| Crystal | Space group | Case | Theory | Remark | CBM effective mass [m0] |
|---|---|---|---|---|---|
| Al₃InS₄F₄ | No. 156 | - | GAM | - | 0.38 |
| barium aluminum gallium oxide (BaAl₂Ga₂O₇) | No. 176 | at 4.5 GPa | r²SCAN | - | 0.39 |
| C10H8N2S2 | P21/c | at 6 GPa | r2SCAN+rVV10 | doubtful | 0.89 |
| C₇H₆N₄Te | No. 2 | - | MS-PBEl | doubtful | 4.32 |
| Sn₂PtS₃Se₃ | No. 156 | - | r2SCAN+rVV10 | - | 0.44 |
| lithium metagermanate (Li₂GeO₃) | No. 44 | - | r²SCAN | - | 0.48 |
| LuLiSSe | No. 12 | - | TM | - | 0.61 |
| Sn₂SeTe | - | 2D form, +1% biaxial strain in its plane | GGA-PBEsol | - | 0.10 |
| zinc metatitanate (ZnTiO₃) | No. 140 | - | vdW-DF-C09 | - | 0.30 |
| Ca2HfTiO6 | P4/mbm | - | GGA-PBEsol | doubtful | 0.72 |
| Ag₂MnTeO₆ | No. 146 | - | r²SCAN | - | 0.49 |
| cesium nickel chloride (Cs₂NiCl₅) | No. 123 | - | r2SCAN+rVV10 | doubtful | 2.62 |
| lead scandium bismuth oxide (Pb₂ScBiO₆) | No. 225 | - | LDA | - | 0.37 |
| Na₃TeF | No. 221 | +1.5% biaxial strain in the (001) plane | GGA-PBEsol | - | 0.23 |
| barium lead sulfide (Ba₂PbS₃) | No. 164 | - | MN15-L | doubtful | 0.41 |
| wolframite-type MgWO4 | P2/c | - | TM | - | 2.00 |